Formula, Symmetry, System, Method, Remark, Result
W4S3Te5, Pm, -1% uniaxial strain parallel to [010], vdW-DF-cx, -, density of states within about 0.4 eV of the Fermi energy 0.282 states/eV per atom
linnaeite (tricobalt tetrasulfide), -, "uniaxial ε_[001] = +1.5%, ε⊥ = 0", GGA-PBEsol, -, density of states within about 0.4 eV of the Fermi energy 0.615 states/eV per atom; energy difference ΔE with respect to the unstrained lattice 2.040 meV atom⁻¹; uniaxial stress (tension positive) 3.448 GPa
HfWO4, P21/c, "uniaxial ε_[010] = +1%, ε⊥ = 0", DFT-LDA, -, density of states within about 0.4 eV of the Fermi energy 0.558 states/eV per atom; energy difference ΔE with respect to the unstrained lattice 0.986 meV atom⁻¹; uniaxial stress (tension positive) 3.229 GPa
Zr2TiN3, C2/m, -0.8% uniaxial strain parallel to [010], GGA-PBE, -, density of states within about 0.4 eV of the Fermi energy 0.374 states/eV per atom; energy difference ΔE with respect to the unstrained lattice 0.826 meV atom⁻¹; uniaxial stress (tension positive) -2.877 GPa
VTaO4, I41md, -1% biaxial strain in the (001) plane, GGA-PBEsol, -, density of states within about 0.4 eV of the Fermi energy 0.356 states/eV per atom; spin polarisation in the vicinity of the Fermi level 93.14 %; highest spin magnetic moment among all atomic sites 1.739 μB; energy difference ΔE with respect to the unstrained lattice 2.985 meV atom⁻¹; avg. in-plane stress (+ = tension) -4.083 GPa
Ta2MoCo9, R3m, -, LAK, -, density of states within about 0.4 eV of the Fermi energy 0.754 states/eV per atom
TeSe3, Cmmm, -, r²SCAN, -, density of states within about 0.4 eV of the Fermi energy 0.538 states/eV per atom
La4PbSb2, I-42d, +1.6% biaxial strain in the (001) plane, SCAN, "doubtful: the average over energy may be far from the value at the Fermi level itself, and can even change the other way", density of states within about 0.4 eV of the Fermi energy 0.827 states/eV per atom
TaNbC2, C2/m, with the lattice vectors of TaWC2, GGA-PBEsol, -, density of states within about 0.4 eV of the Fermi energy 0.325 states/eV per atom
CoNi3Si8, Cmmm, shear strain of +6.75% between the [100] and [001] directions, GGA-PBE, -, density of states within about 0.4 eV of the Fermi energy 0.203 states/eV per atom
CuRu2P2I2, F-43m, +1% uniaxial strain parallel to [111], rSCAN, -, density of states within about 0.4 eV of the Fermi energy 0.406 states/eV per atom
HfNbN2, Imma, -, WC, -, density of states within about 0.4 eV of the Fermi energy 0.370 states/eV per atom
Ag2In, Pmm2, +2.4% (100) biaxial strain, DFT-LDA, -, density of states within about 0.4 eV of the Fermi energy 0.304 states/eV per atom
MoVSn2Se8, Pm, +1.6% (001) biaxial strain, LAK, -, density of states within about 0.4 eV of the Fermi energy 0.348 states/eV per atom
WTiV2O8, P2/m, pressure: 2 GPa, GGA-PBE, -, density of states within about 0.4 eV of the Fermi energy 0.462 states/eV per atom; spin polarisation in the vicinity of the Fermi level 77.70 %; highest spin magnetic moment among all atomic sites 1.381 μB
InGa3Sb2P6, P-4m2, -, GGA-PBEsol, -, density of states within about 0.4 eV of the Fermi energy 0.393 states/eV per atom